CuHg2GaSeS3 (P1, No. 1)
functional: HSE06
remark: doubtful: it includes the strain energy of another functional's geometry
excess enthalpy over a mechanical mixture of I-4 CuHg2GaSe4 and I-4 CuHg2GaS4: 3.094 meV per atom